First-principles data

Q: What does GGA-PBEsol give for Sc4Ru2LiCu (P4/mmm) (1 + 1 superlattice)?
A: The bulk modulus is 109 GPa.

Q: What does r2SCAN meta-GGA give for CsRbZn2SbP (P3m1) (periodic 1/1 multilayer)?
A: The formation energy is -0.46 eV/atom.

Q: What does r2SCAN meta-GGA give for MnCoFe2 (P4/mmm) (3 + 3 superlattice)?
A: The density of states within about 0.4 eV of the Fermi level is 0.566 states/eV per atom, the spin polarisation near the Fermi level is 31.19 % and the largest spin moment on one atom is 2.952 μB.

Q: What does HSE06 hybrid DFT give for a 2D sheet of PbAt2?
A: The theoretical band gap is 2.69 eV.

Q: What does GGA-PBEsol give for TiSnS4 (I-4) (1 + 1 superlattice)?
A: The hole mass (harmonic mean over directions) is 0.775 m_e.

Task: estimate the rVV10 result for YTaS4 (P2/m).
Answer: volume 23.3 Å³/atom

Q: What does EAM (force field) give for AgAuCu4 (Amm2) (periodic 1/1 multilayer)?
A: The volume is 13.8 Å³/atom.

Task: estimate the r2SCAN meta-GGA result for K2BiSbS2Te2 (P21/m) (periodic 2/2 multilayer) (remark: doubtful).
Answer: hole mass (harmonic mean over directions) 0.934 m_e

Q: What does r2SCAN meta-GGA give for CaZnP (C2/m)?
A: The median energy of the optical transitions is 3.725 eV.

Task: estimate the PET-OMat-S (machine-learned potential) result for WMoRuRh (P4mm) (1 + 1 superlattice).
Answer: elastic Debye temperature 417.6 K

Task: estimate the DFT-LDA result for BaSrCu2Si4 (Amm2) (periodic 1/1 multilayer).
Answer: density of states within about 0.4 eV of the Fermi level 0.397 states/eV per atom

Q: What does PET-MAD-S 1.6+D3(BJ) (machine-learned potential) give for Rb2Al2BiAsH2 (Pm) (1 + 1 superlattice)?
A: The volume is 25.5 Å³/atom.